Compound	Symmetry	Theory	Result
Hg3SbS4	P-43m	PBEsol	formation energy 0.0 eV/atom
trigonal PtPdTe3S	P3m1	HSE06+D3(BJ)	bulk modulus 91 GPa